Calculated properties

At the r2SCAN meta-GGA level, Y2GaP (Cmcm, orthorhombic) shows an average volume per atom of 23.6 Å³ per atom.

At the r2SCAN meta-GGA level, BaCu3Ge2 (P6/mmm, hexagonal) shows a formation energy per atom of -0.07 eV/atom.